Simulation summary

| Formula | Space group | System | Functional | Remark | Result |
|---|---|---|---|---|---|
| tetragonal Cu1 F1 Se1 Sr1 | P4/nmm, #129 | - | HSE06 with spin-orbit coupling where it matters, averaged at 300 K, over all directions | - | average hole effective mass (HSE06) 0.95 m_0 |
| tetragonal Ni1 P1 Zr4 | P4/mcc, #124 | - | r2SCAN meta-GGA | - | formation energy from the elements -0.70 eV/atom |
| hexagonal Ge3 O9 Sb2 | P63/m, #176 | - | the study of doping limits (r2SCAN+rVV10, against HSE06's band edges) | - | n-type Fermi-level pinning position below the conduction band edge 1.30 eV |
| Cu3AsSeS3 | Cm | - | r2SCAN meta-GGA | - | minimum site-exchange energy of two unlike atoms 1.25 eV |
| NdMn4Al8 | I4/mmm | - | r2SCAN meta-GGA | - | bulk elastic modulus 93 GPa |
| rhombohedral Ge15 O56 Sc16 V1 | R-3m, #166 | - | r2SCAN meta-GGA | - | formation energy from the elements -2.79 eV/atom |
| Bi3PtGe6O18 | P1 | - | r2SCAN meta-GGA | - | calculated density 6.26 g/cm^3; formation energy with respect to competing phases 117 meV/atom; cohesive energy 4.59 eV/atom |
| monoclinic Ca1 Ho1 O6 V2 | Pc, #7 | - | r2SCAN+U | - | formation energy from the elements -3.14 eV/atom |
| AsS2 | P21 | - | HSE06 hybrid DFT | - | calculated E_g^dir 2.06 eV |
| tetragonal Fe8 Ga1 | I4/mmm, #139 | - | r2SCAN+rVV10 | - | largest local moment 2.76 μB; μ_0M 2.27 T; Fermi-level spin polarization magnitude 39 %; energy of the lowest non-ferromagnetic order relative to the ferromagnetic state 219 meV per magnetic atom |
| SmBi3O6 | Pa-3 | (100) surface | r2SCAN meta-GGA | 4f levels left out | ionization energy 4.18 eV |
| tetragonal Al8 Ca1 Fe4 | I4/mmm, #139 | - | r2SCAN meta-GGA | - | formation energy from the elements -0.30 eV/atom |
| antifluorite sodium oxide | - | - | the study of doping limits (r2SCAN, against HSE06's band edges) | - | n-type Fermi-level pinning position below the conduction band edge -0.30 eV; p-type pinning level E_pin − E_VBM 0.03 eV |
| cubic Bi1 Ni6 Y12 | Im-3, #204 | - | r2SCAN meta-GGA | - | elastic shear modulus 28 GPa; modulus of elasticity in tension 73 GPa |
| orthorhombic O4 S3 Sc4 | Amm2, #38 | - | HSE06 hybrid DFT | - | calculated band gap E_g 2.60 eV |
| tetragonal Ge1 Sc1 Ti1 | I4/mmm, #139 | - | r2SCAN meta-GGA | - | calculated density 4.90 g/cm^3; formation energy with respect to competing phases 17 meV/atom; cohesive energy 4.98 eV/atom; DOS at E_F 0.52 per eV per atom |